DFT results

We ran DD-RSH-CAM on Zr on B's site in h-BN (P63/mmc) and found that its distance from the Zr atom to its nearest neighbour, N (charge +1) is 1.93 Å, its displacement of the Zr atom from the lattice site (charge +1) is 1.04 Å, its distance from the Zr atom to its nearest neighbour, N (charge 0) is 1.98 Å, its displacement of the Zr atom from the lattice site (charge 0) is 1.13 Å, its distance from the Zr atom to its nearest neighbour, N (charge -1) is 2.04 Å and its displacement of the Zr atom from the lattice site (charge -1) is 1.21 Å.